First-principles data

| compound | space group | system | method | result | measured |
|---|---|---|---|---|---|
| triclinic W3Sr2Li2O12 | P1 | - | HSE06 | calculated electronic band gap 5.99 eV | - |
| monoclinic In2HgTe4 | C2/m | - | HSE06 | calculated electronic band gap 1.47 eV | In2HgTe4 (phase not stated): band gap 0.86 eV (298 K, defect chalcopyrite structure uncertain) |
| rhombohedral Be9Ni8Lu2 | R-3m | - | r2SCAN | formation energy from the elements -0.34 eV per atom | - |
| orthorhombic ZnRuNp | Imma | - | PBE | formation energy from the elements -0.10 eV per atom | - |
| orthorhombic AlPtNb | Pnma | - | r2SCAN | atomic volume 15.9 Å³ per atom | - |
| Rb2SbBrCl4 | P1 | - | DD-RSH-CAM with spin-orbit coupling | calculated minimum direct energy gap less the fundamental gap with the dielectric-dependent range-separated hybrid DD-RSH-CAM 0.13 eV | - |
| tetragonal AcSbS | P4/nmm | - | r2SCAN | atomic volume 28.8 Å³ per atom | - |
| A15 AlV3 | - | NSP calculation | r2SCAN | formation energy from the elements -0.16 eV per atom | - |